r2SCAN run on Pd4Pt5Ge4 (I4/m) finished: bare Drude plasma energy = 3.75 eV, lowest principal unscreened plasma frequency = 3.50 eV, energy of the lowest plasmon mode = 18.65 eV, −ε1/ε2 at 633 nm = 0.08, solar energy absorption of an opaque layer = 42 %, visible light transmittance of a 10 nm film = 29 %